Computed values

At the PBEsol on HSE06 geometries level, the Si_Al–Ti_Al pair in wurtzite aluminum nitride (charge +1, spin 1/2, about C1 symmetry, nucleus: Al with 4 N at 1.88 to 1.89 Å, 3.13 Å from the atom with the most spin) (remark: the isotropic part lacks core polarization) shows an isotropic ²⁷Al HFCC of 13.0 MHz and a ²⁷Al anisotropic hyperfine constant b (A∥ = a + 2b) of 1.30 MHz.